With DFT (r2SCAN), we obtain for the (113) surface of Pd5SnP in P4/mmm a surface energy per unit area of 1.30 J m-2.